Calculated properties

With r2SCAN, we obtain for a neutral gallium-on-aluminum antisite (GaAl) in a sheet of GaAlS<sub>3</sub> (20-atom cell) an electron affinity of 4.29 eV. With rVV10, we obtain for a 2D sheet of RhSbS<sub>3</sub> (space group P2<sub>1</sub>/m) (1 layer) an electron affinity of 4.99 eV. With PBEsol, we obtain for the (001) surface of CsAgTeS3 (space group P21/c) (8.2 Å film) an electron affinity of 2.92 eV. Calculations on a Cs<sub>2</sub>PdH<sub>4</sub>(100) slab (space group P4<sub>2</sub>/mnm) (15.3 Å film) with WC yield an electron affinity of 0.98 eV. Calculations on a (11-20) film of ZnAlPS (about 13 Å thick (on the ordered crystal's own axes), with N for the outermost P) with sX-LDA yield an electron affinity of 3.60 eV. Calculations on a SiSn(10-10) slab (space group P-3m1) (7.3 Å film, hydrogen-capped) with PBEsol yield an electron affinity of 3.69 eV. Calculations on a Na<sub>2</sub>PtS<sub>2</sub>(010) slab (space group Immm) (9.9 Å film) with GAM yield an electron affinity of 4.58 eV. With PBEsol, we obtain for the (100) surface of RbCl3 (space group P-1) (5.5 Å film) an electron affinity of 4.35 eV. Calculations on a CuGeNO(010) slab (space group Pmc2<sub>1</sub>) (20.2 Å film) with rev-vdW-DF2 yield an electron affinity of 5.02 eV. With r2SCAN+D3(BJ)-ATM, we obtain for the (11-20) surface of KPF6 (space group R-3) (11.0 Å film) an electron affinity of 1.09 eV. Calculations on the (100) surface of SrMg2O3 (space group Immm) (6.7 Å film) with r2SCAN yield an electron affinity of 1.82 eV. Calculations on a sheet of BiAs3S6 (space group P21/m) (2 layers) with HSE12 yield an electron affinity of 4.13 eV. With MS0, we obtain for a 2D sheet of Ga<sub>2</sub>SeS (space group P2/m) (1 layer) an electron affinity of 3.56 eV. With PBEsol, we obtain for a ScAlO<sub>3</sub>(010) slab (space group P2<sub>1</sub>/m) (9.7 Å film) an electron affinity of 1.77 eV. With PBEsol, we obtain for a Mg<sub>2</sub>Sn<sub>2</sub>GeO<sub>8</sub>(100) slab (space group C2/m) (15.0 Å film) an electron affinity of 4.02 eV. With HISS+SOC, we obtain for a TiGa<sub>2</sub>F<sub>8</sub>(010) slab (space group C2/m) (10.3 Å film) an electron affinity of 5.06 eV.